DFT results

compound, symmetry, case, theory, reflectance (589 nm) [%], refractive index at 589 nm, 589 nm extinction coefficient, refractive index at 193 nm, 193 nm extinction coefficient
RuCuAl3, "I4mm, #107", "+4.5% shear, axes [110] and [001]", GGA-PBEsol, 49.17, 3.210, 2.745, 1.410, 2.542
MgNiGaO4, "Imma, #74", -, r²SCAN, 19.04, 2.315, 0.670, 1.303, 0.628